First-principles data

Crystal; Space group; Case; Method; Remark; Surface energy [J/m²]
Sn2ZrSe4(120); No. 55; -; r2SCAN+rVV10; -; 0.23
CoFe3Si4(01-2); No. 1; -; r2SCAN; -; 2.29
SrSc4Si5O17; P21/m; (100) surface; r2SCAN; -; 1.10
Cs3Lu2Ge3TaTeO16(010); No. 8; -; r2SCAN; -; 0.95
Rb5Cu5O12(001); No. 12; -; r2SCAN+U; -; 0.22
S(4-3-11); No. 148; -; r2SCAN+rVV10; -; 0.19
ThMgSe3(021); No. 63; -; r2SCAN; -; 0.63
BiSbAsTe3SI(0001); No. 160; -; r2SCAN+rVV10; -; 0.15
ordered SbBr2.5Cl0.5(001); No. 1; -; r2SCAN+rVV10; -; 0.12
Ti2NdKO6(110); No. 225; -; r2SCAN+rVV10; -; 1.22
Bi3Mg4Ba2Sb(01-12); No. 156; -; r2SCAN; -; 0.37
Ba2PbTe3O9(01-11); No. 143; -; r2SCAN+rVV10; perhaps lowered by a distortion; 0.38
LiNiAsO4; Pnma; (210) surface; r2SCAN+U; -; 1.00
Mo2Ti(01-12); No. 164; -; r2SCAN; -; 2.73
AlRuFeNb(113); No. 129; spin-paired calculation; r2SCAN; -; 3.07
ordered In0.25Al0.75As(230); No. 31; -; r2SCAN+rVV10; -; 0.83
PtPd2(103); No. 62; -; r2SCAN+rVV10; -; 2.15
Pt2SrGe2(110); No. 14; -; r2SCAN; perhaps lowered by a distortion; 1.02
ordered Ta0.5Nb0.5N(10-11); No. 187; -; r2SCAN; -; 3.04
VO2F(001); No. 62; -; r2SCAN+rVV10; -; 0.27
Mo8B3; P4; (211) surface; r2SCAN; -; 2.98
Al2Nb2ZrHf3(012); No. 6; -; r2SCAN; -; 1.96
GaNi12Co3(111); No. 229; -; r2SCAN; -; 2.06
ReB2-type RuB2(10-11); No. 194; -; r2SCAN; -; 2.48